{"compound": "one H2 molecule on free-standing graphene with a single C vacancy", "method": "RPBE-D3(0) on r2SCAN+rVV10 geometries", "remark": "r2SCAN+rVV10 missed its lab check on the few such cases measured; the molecule can also react with the sheet", "adsorption energy at the physisorption minimum (negative for binding) [eV]": -0.064}
{"compound": "N adsorbed on Rh(110)", "system": "N areal density 1.6 nm⁻², minimum-energy site", "method": "rev-vdW-DF2", "remark": "this method missed its lab check on pure metals", "E_ads(N) vs. NH3(g) − 3/2 H2(g) (exothermic if < 0) [eV]": 0.58}